amorphous indium gallium oxide with an atomic In:Ga ratio of 2:1, O atom (bonded to 2 In and 2 Ga; 2.52 Å from the defect) at an O vacancy holding one H (charge -1; as H on metal; the missing O was bonded to 2 In and 1 Ga; nearest metals Ga at 1.5 Å, In at 2.0 Å, In at 2.6 Å, In at 3.2 Å and Ga at 3.2 Å) / r2SCAN meta-GGA (remark: not checked against measurements; a learned potential made the glass; it may ionize in a larger cell; metals trap two of the electrons, and in HSE06 such forms are almost never as stable as charge +1; without the cell's charged background, about 0.2 eV higher per unit of positive charge; with the core hole its sign may differ) / O 1s binding energy shift without final-state effects, relative to the O average in the defect-free film: 0.63 eV / defect-induced initial-state shift in the O 1s binding energy of the same atom: 0.17 eV